{"compound": "orthorhombic Al10Au2Eu", "space_group": "Cmcm, #63", "method": "PBE+U", "magnetization M [μB per atom]": 0.55}
{"compound": "monoclinic Ni3Rh4Fe7", "space_group": "Pm, #6", "system": "on the lattice of Fe7Co4Ni3", "method": "GGA-PBEsol", "magnetization M [μB per atom]": 1.26}
{"compound": "LiAgCl2", "space_group": "R-3m", "method": "PBE+D3(BJ)", "calculated band gap [eV]": 2.50}
{"compound": "rhombohedral CoPdOS", "space_group": "R3m, #160", "system": "+2% biaxial strain in the (11-20) plane", "method": "GGA-PBEsol", "calculated band gap [eV]": 0.00}